At the r2SCAN meta-GGA level, NaNbAs2O7 [P1] shows a Nb NQCC (absolute value) of 56.2 MHz and a highest pure quadrupole resonance frequency of niobium of 9.07 MHz. According to r2SCAN meta-GGA, Ag2In3Ga9 [Immm] has a minimum Ga–Ga interatomic distance of 2.57 angstrom, a closest Ag–Ga contact distance of 2.72 angstrom and a closest In–Ga contact distance of 3.11 angstrom. At the r2SCAN+rVV10 level, C13H15IO4 [P1] shows a convex hull distance ΔE_hull of 235 meV/atom, a crystal binding energy relative to isolated atoms of 4.72 eV per atom, a calculated density of 1.93 g/cc and an E_form (SOC) of -0.228 eV per atom. According to r2SCAN+rVV10 shifted to the HSE06 gap, NaLa2USe6 [R3] has a real part of the refractive index at 589 nm with the electric field perpendicular to c of 2.73 and a refractive index along the c axis at 589 nm of 2.72. According to HSE06 hybrid DFT, NaBaTbCl6 [P-31c] (remark: 4f levels left out) has a calculated E_gap of 6.7 eV. According to r2SCAN meta-GGA, BaPd2SnAs [P4/nmm] has an unscreened Drude ħω_p of 4.57 eV, a minimum unscreened ħω_p over polarizations of 3.70 eV, a ħω of the lowest plasmon of 12.30 eV, a plasmonic FOM (−Re ε/Im ε) at 633 nm of 0.67, a solar absorptance at zero transmittance of 41 % and a light transmittance τv of a 10 nm layer of 54 %. According to r2SCAN meta-GGA, face-centered cubic actinium has a reflectance trough wavelength of 570 nm and a reflectivity at the dip wavelength of 56 %. According to r2SCAN meta-GGA, Y3MnIr8 [R3m] has a Fermi-level density of states g(EF) in the presence of SOC of 0.83 per eV per atom and a cohesive energy including spin-orbit coupling of 6.24 eV per atom. According to HSE06 hybrid DFT, NiV2O6 (nickel metavanadate) [P42/mnm] has a maximum absolute local magnetic moment on Ni (atomic-sphere integration) of 1.67 μB. According to r2SCAN meta-GGA, NaBi2Sb3O11 [Pn-3] has an electron band mass of 2.00 m0. At the r2SCAN+U shifted to the HSE06 gap level, Cs2ZnMnF6 [Fm-3m] shows a long-wavelength index of refraction of 1.59, a high-frequency dielectric constant ε∞ of 2.53, an index of refraction at 589 nm of 1.60, a constringence of 75, a direct absorption edge (α = 1 μm⁻¹) of 6.47 eV and a calculated absorption onset energy minus bandgap of 1.21 eV. According to r2SCAN+rVV10, C9H8N2S [P43] has an electron occupation of the 3p subshell per sulfur atom of 3.8 and a barycentre of the filled part of the S 3p band referenced to the valence band edge Ev of -4.11 eV. According to r2SCAN+rVV10, RaAtBr [Pnma] has a mean net atomic charge of Ra from Bader analysis of 1.56 e, a mean net atomic charge of At from Bader analysis of -0.74 e and a mean net atomic charge of Br from Bader analysis of -0.82 e. At the r2SCAN+U+rVV10 level, MnAl2Br2Cl6 [C2/m] shows a mean Mn spin moment together with the spin it induces in its surroundings of 5 μB. According to r2SCAN+rVV10, Tl2ZrI5Cl [I4mm] has a density of states effective mass for electrons of 1.4 m0, an effective density of states in the conduction band at 300 K of 4.1e+19 cm⁻³, an energy of the next conduction band above the lowest one of 0.22 eV, a mh* of 0.76 m0, a density of states effective mass of holes of 2.4 m0 and a NV (300 K) of 9.1e+19 cm⁻³. At the r2SCAN meta-GGA level, WMoRhPt [Pmmm] shows an elastic tensor component C44 of 196 GPa, an elastic tensor component C55 of 198 GPa and an elastic tensor component C66 of 287 GPa.